Calculated properties

SnGe4Te4Se (R3m, rhombohedral), As_Te by the study of a defect (r2SCAN, against HSE06's band edges) -> defect's formation energy in mid-gap, under the growth that favours it 0.18 eV
SiSe2 (Ibam, orthorhombic), Zn_Si by the study of a defect (r2SCAN+rVV10, against HSE06's band edges, with one trapped carrier's self-interaction removed) -> defect's formation energy in mid-gap, under the growth that favours it 1.43 eV
Sb2AsS2 (C2/m, monoclinic), Ni_i by the study of a defect (r2SCAN+rVV10, against HSE06's band edges) -> defect's formation energy in mid-gap, under the growth that favours it 1.25 eV, interstitial's formation energy in mid-gap, from its element 0.47 eV
monoclinic HfO2 (P21/c), Pd on Hf's site by the study of a defect (r2SCAN, against HSE06's band edges) -> defect's formation energy in mid-gap, under the growth that favours it 1.47 eV
6H-SiC (P6_3mc, hexagonal), Zn_Si by the study of a defect (r2SCAN, against HSE06's band edges) -> defect's formation energy in mid-gap, under the growth that favours it 3.60 eV
GaAgTeSe (I2_12_12_1, orthorhombic), H_i by the study of a defect (r2SCAN+rVV10, against HSE06's band edges) -> defect's formation energy in mid-gap, under the growth that favours it 1.54 eV
beta-YF3, Na_Y by the study of a defect (r2SCAN, against HSE06's band edges, with one trapped carrier's self-interaction removed) -> defect's formation energy in mid-gap, under the growth that favours it -2.89 eV
Cd5SeS4 (R3m, rhombohedral), Ag_Cd by the study of a defect (r2SCAN+rVV10, against HSE06's band edges, with one trapped carrier's self-interaction removed) -> defect's formation energy in mid-gap, under the growth that favours it 0.66 eV
Ti2Sn3O10 (Cmm2), Ir on Sn's site by the study of a defect (r2SCAN, against HSE06's band edges) -> defect's formation energy in mid-gap, under the growth that favours it 0.56 eV
magnesium cadmium tin arsenide (MgCdSn2As4) (I-4, tetragonal), Zn_Cd by the study of a defect (r2SCAN+rVV10, against HSE06's band edges) -> defect's formation energy in mid-gap, under the growth that favours it 0.13 eV, defect's formation energy in mid-gap on its cheapest site, under the growth that favours it 0.13 eV
chalcopyrite GaAgTe2, Zn_Ga by the study of a defect (r2SCAN+rVV10, against HSE06's band edges) -> defect's formation energy in mid-gap, under the growth that favours it -0.02 eV
Ca11Al14O32 (C2), Au on Al's site by the study of a defect (r2SCAN, against HSE06's band edges, with one trapped carrier's self-interaction removed) -> defect's formation energy in mid-gap, under the growth that favours it 2.73 eV
SrAu2O4 (I41/a), Mn on Sr's site by the study of a defect (r2SCAN, against HSE06's band edges) -> defect's formation energy in mid-gap, under the growth that favours it 4.35 eV
3R-MoSe2 (R3m), Hf on Mo's site by the study of a defect (r2SCAN+rVV10, against HSE06's band edges) -> defect's formation energy in mid-gap, under the growth that favours it 1.15 eV, defect's formation energy in mid-gap on its cheapest site, under the growth that favours it 1.15 eV
MgHgSi2As4 (I-4), interstitial Ar by the study of a defect (r2SCAN, against HSE06's band edges) -> defect's formation energy in mid-gap, under the growth that favours it 3.69 eV, interstitial's formation energy in mid-gap, from its element 3.69 eV
α-quartz SiO2, Fe_Si by the study of a defect (r2SCAN, against HSE06's band edges) -> defect's formation energy in mid-gap, under the growth that favours it 1.32 eV
Mg2SnGeN4 (Pmn21), interstitial Li by the study of a defect (r2SCAN, against HSE06's band edges) -> defect's formation energy in mid-gap, under the growth that favours it 0.40 eV, interstitial's formation energy in mid-gap, from its element -0.32 eV
Cd4TeSe3 (Pmm2, orthorhombic), Cu_Cd by the study of a defect (r2SCAN+rVV10, against HSE06's band edges, with one trapped carrier's self-interaction removed) -> defect's formation energy in mid-gap, under the growth that favours it 0.37 eV
Ca2ZrO4 (Pbam), interstitial Na by the study of a defect (r2SCAN, against HSE06's band edges, with one trapped carrier's self-interaction removed) -> defect's formation energy in mid-gap, under the growth that favours it 0.65 eV, interstitial's formation energy in mid-gap, from its element 0.65 eV
strontium bismuth oxide (Sr4Bi2O) (I4mm, tetragonal), Te_Bi by the study of a defect (r2SCAN+rVV10, against HSE06's band edges) -> defect's formation energy in mid-gap, under the growth that favours it -0.27 eV, defect's formation energy in mid-gap on its cheapest site, under the growth that favours it -0.27 eV
hexagonal GeSb4Te7, Al_i by the study of a defect (r2SCAN+rVV10, against HSE06's band edges) -> defect's formation energy in mid-gap, under the growth that favours it 1.81 eV, interstitial's formation energy in mid-gap, from its element 0.71 eV
ZnCu2SiTe2S2 (C2, monoclinic), Li_Zn by the study of a defect (r2SCAN, against HSE06's band edges) -> defect's formation energy in mid-gap, under the growth that favours it 0.00 eV
Y3Si6N11 (P4bm), interstitial Zn by the study of a defect (r2SCAN, against HSE06's band edges) -> defect's formation energy in mid-gap, under the growth that favours it 1.81 eV, interstitial's formation energy in mid-gap, from its element 1.81 eV
Cd3Hg2SeS4 (I-4m2, tetragonal), Sb_S by the study of a defect (r2SCAN+rVV10, against HSE06's band edges) -> defect's formation energy in mid-gap, under the growth that favours it 1.67 eV, defect's formation energy in mid-gap on its cheapest site, under the growth that favours it 1.67 eV
α-Y2Si2O7 (P-1), interstitial Mg by the study of a defect (r2SCAN, against HSE06's band edges) -> defect's formation energy in mid-gap, under the growth that favours it 0.14 eV, interstitial's formation energy in mid-gap, from its element -1.40 eV
SrTe3O8 (P4_2/m, tetragonal), Ge_Te by the study of a defect (r2SCAN, against HSE06's band edges, with one trapped carrier's self-interaction removed) -> defect's formation energy in mid-gap, under the growth that favours it 1.82 eV
CdMgSi2P4 (I-4, tetragonal), Cu_Cd by the study of a defect (r2SCAN, against HSE06's band edges) -> defect's formation energy in mid-gap, under the growth that favours it 0.59 eV, defect's formation energy in mid-gap on its cheapest site, under the growth that favours it 0.59 eV
rutile GeO2 (P4_2/mnm, tetragonal), Ga_Ge by the study of a defect (r2SCAN, against HSE06's band edges, with one trapped carrier's self-interaction removed) -> defect's formation energy in mid-gap, under the growth that favours it 0.69 eV
strontium hafnium oxide (Sr2Hf3O8) (C2/m, monoclinic), Li_i by the study of a defect (r2SCAN, against HSE06's band edges, with one trapped carrier's self-interaction removed) -> defect's formation energy in mid-gap, under the growth that favours it -1.04 eV, interstitial's formation energy in mid-gap, from its element -1.53 eV
orthorhombic inverse perovskite Ca3SiO (Pnma, orthorhombic), O_i by the study of a defect (r2SCAN, against HSE06's band edges) -> defect's formation energy in mid-gap, under the growth that favours it 1.93 eV, interstitial's formation energy in mid-gap, from its element -3.97 eV
magnesium boride (MgB7) (Imma, orthorhombic), Na_Mg by the study of a defect (r2SCAN, against HSE06's band edges) -> defect's formation energy in mid-gap, under the growth that favours it -0.28 eV
cadmium zinc telluride (Cd7ZnTe8) (F-43m, cubic), Sn_Te by the study of a defect (r2SCAN+rVV10, against HSE06's band edges, with one trapped carrier's self-interaction removed) -> defect's formation energy in mid-gap, under the growth that favours it 1.83 eV, defect's formation energy in mid-gap on its cheapest site, under the growth that favours it 1.83 eV